Simulation summary

## AlN, Gd_Al center, charge-neutral
GGA-PBEsol results
on-site spring constant k_min of gadolinium in the most compliant direction: 20.5 eV/Å²
middle eigenvalue of the on-site force-constant matrix of Gd: 24.5 eV/Å²
on-site IFC of Gd (stiffest axis): 24.5 eV/Å²

## alpha-Al2O3, Gd_Al center, charge-neutral
GGA-PBEsol results
on-site spring constant k_min of gadolinium in the most compliant direction: 15.1 eV/Å²
middle eigenvalue of the on-site force-constant matrix of Gd: 33.4 eV/Å²
on-site IFC of Gd (stiffest axis): 33.4 eV/Å²